{"compound": "initially unpassivated silicon (111), 2×2 adatom model with rest atoms, after adsorbing 1.3 bromine atoms per nm²", "system": "reaction 1/2 Br2(g) → Br(surface), 1.53 nm² surface cell", "method": "r2SCAN+rVV10", "remark": "this method missed its lab check on metals", "integral reaction energy at this coverage, averaged from zero coverage [eV]": -2.43}
{"compound": "Cl/Ru(10-10) with 13.1 Cl atoms nm⁻² adsorbed on the originally clean surface", "system": "reaction HCl(g) → Cl(surface) + 1/2 H2(g), 0.92 nm² surface cell", "method": "RPBE//r2SCAN+rVV10", "remark": "r2SCAN+rVV10 missed its lab check; a rebuilt layer, which a real surface needn't reach; r2SCAN+rVV10's magnetism here may be an artefact", "integral reaction energy at this coverage, averaged from zero coverage [eV]": -0.36}
{"compound": "initially clean anatase TiO2(001) after substitution of 7.0 O atoms per nm², each by 2 Cl", "system": "reaction O(surface) + 2 HCl(g) → 2 Cl(surface) + H2O(g), 1.28 nm² surface cell", "method": "rev-vdW-DF2//r2SCAN+rVV10", "remark": "not checked against measurements; a rebuilt layer, which a real surface needn't reach; the starting surface has a lower form", "integral reaction energy at this coverage, averaged from zero coverage [eV]": -0.85, "mean ΔE_rxn from 5.5 nm⁻² up to this coverage [eV]": -0.14}
{"compound": "formerly bare GaN(10-10) after exchanging 1.0 N per nm² for Br at 3 Br per N", "system": "reaction N(surface) + 3/2 Br2(g) → 3 Br(surface) + 1/2 N2(g), 0.99 nm² surface cell", "method": "rev-vdW-DF2//r2SCAN+rVV10", "remark": "not checked against measurements", "integral reaction energy at this coverage, averaged from zero coverage [eV]": -4.75}
{"compound": "Cl/Rh(111) with 16.1 Cl atoms nm⁻² adsorbed on the originally clean surface", "system": "reaction 1/2 Cl2(g) → Cl(surface), 0.75 nm² surface cell", "method": "rev-vdW-DF2//r2SCAN+rVV10", "remark": "r2SCAN+rVV10 missed its lab check; a rebuilt layer, which a real surface needn't reach; r2SCAN+rVV10's magnetism here may be an artefact", "integral reaction energy at this coverage, averaged from zero coverage [eV]": -1.20, "mean ΔE_rxn from 12.1 nm⁻² up to this coverage [eV]": -0.62}
{"compound": "reconstructed clean β-Si3N4(0001) with 2 N replaced by 3 O at 2.7 sites per nm²", "system": "reaction 2 N(surface) + 3 H2O(g) → 3 O(surface) + 2 NH3(g), 1.50 nm² surface cell", "method": "HSE06//r2SCAN+rVV10", "remark": "not checked against measurements; a rebuilt layer, which a real surface needn't reach; its edge-sharing tetrahedra may be unusually reactive", "mean ΔE_rxn from 2.0 nm⁻² up to this coverage [eV]": -5.26}
{"compound": "tetragonal SrTiO3(001) (TiO2 termination), clean at the outset, carrying 7.4 adsorbed HCl per nm²", "system": "reaction HCl(g) → HCl(surface, split or whole), 1.21 nm² surface cell", "method": "r2SCAN+rVV10", "remark": "not checked against measurements; a rebuilt layer, which a real surface needn't reach", "integral reaction energy at this coverage, averaged from zero coverage [eV]": -1.55, "mean ΔE_rxn from 5.0 nm⁻² up to this coverage [eV]": -1.15}
{"compound": "Br/W(110) with 10.6 Br atoms nm⁻² adsorbed on the originally clean surface", "system": "reaction 1/2 Br2(g) → Br(surface), 0.85 nm² surface cell", "method": "r2SCAN+rVV10", "remark": "this method missed its lab check", "integral reaction energy at this coverage, averaged from zero coverage [eV]": -2.16, "mean ΔE_rxn from 7.1 nm⁻² up to this coverage [eV]": -1.09}
{"compound": "AlN(10-10), with one NH2 on each top Al and one H on each top N, after replacing 1.1 NH2 per nm² by Br", "system": "reaction NH2(surface) + HBr(g) → Br(surface) + NH3(g), 0.93 nm² cell", "method": "rev-vdW-DF2//r2SCAN+rVV10", "remark": "not checked against measurements", "integral reaction energy at this coverage, averaged from zero coverage [eV]": -0.90}
{"compound": "pristine p(2×2)-reconstructed Si0.5Ge0.5(100) slab with tilted dimers after Cl adsorption at 8.2 per nm²", "system": "reaction 1/2 Cl2(g) → Cl(surface), 1.23 nm² surface cell", "method": "RPBE//r2SCAN+rVV10", "remark": "r2SCAN+rVV10 missed its lab check on metals; a rebuilt layer, which a real surface needn't reach; one random arrangement of the alloy", "integral reaction energy at this coverage, averaged from zero coverage [eV]": -1.84, "mean ΔE_rxn from 6.5 nm⁻² up to this coverage [eV]": -1.16}
{"compound": "initially bare Pd(111), after adsorbing 1.3 Cl per nm²", "system": "reaction 1/2 Cl2(g) → Cl(surface), 0.79 nm² cell", "method": "RPBE//r2SCAN+rVV10", "remark": "r2SCAN+rVV10 missed its lab check; its electronic state is in doubt; r2SCAN+rVV10's magnetism here may be an artefact", "integral reaction energy at this coverage, averaged from zero coverage [eV]": -1.31}
{"compound": "hydroxylated m-ZrO2(001) (7.5 bridging OH nm⁻²) after exchange of 7.5 OH nm⁻² for Cl", "system": "reaction OH(surface) + 1/2 Cl2(g) → Cl(surface) + 1/2 O2(g) + 1/2 H2(g), 1.07 nm² surface cell", "method": "rev-vdW-DF2//r2SCAN+rVV10", "remark": "not checked against measurements", "integral reaction energy at this coverage, averaged from zero coverage [eV]": 1.64}
{"compound": "H-terminated 4H-SiC(0001) (one H per top Si) with 6.1 H per nm² replaced by Cl", "system": "reaction H(surface) + HCl(g) → Cl(surface) + H2(g), 0.98 nm² surface cell", "method": "RPBE//r2SCAN+rVV10", "remark": "r2SCAN+rVV10 missed its lab check on metals; on the hexagonally stacked one of this polytype's two terraces", "integral reaction energy at this coverage, averaged from zero coverage [eV]": -0.46, "mean ΔE_rxn from 3.1 nm⁻² up to this coverage [eV]": -0.31}
{"compound": "O/Ag(111) with 1.2 O atoms nm⁻² adsorbed on the originally clean surface", "system": "reaction O(g) → O(surface), 0.86 nm² surface cell", "method": "rev-vdW-DF2//r2SCAN+rVV10", "remark": "r2SCAN+rVV10 missed its lab check", "integral reaction energy at this coverage, averaged from zero coverage [eV]": -3.59}
{"compound": "diamond(111), with one H on each top C atom, after adsorbing 18.3 O per nm²", "system": "reaction O(g) → O(surface), 0.88 nm² cell", "method": "RPBE//r2SCAN+rVV10", "remark": "r2SCAN+rVV10 missed its lab check on metals", "integral reaction energy at this coverage, averaged from zero coverage [eV]": -3.82}
{"compound": "α-quartz SiO2(10-10) with 7.6 vicinal silanols per nm², after adsorbing 4.6 HF per nm²", "system": "reaction HF(g) → HF(surface, split or whole), 1.31 nm² surface cell", "method": "HSE06//r2SCAN+rVV10", "remark": "not checked against measurements", "integral reaction energy at this coverage, averaged from zero coverage [eV]": -0.70, "mean ΔE_rxn from 3.1 nm⁻² up to this coverage [eV]": -0.77}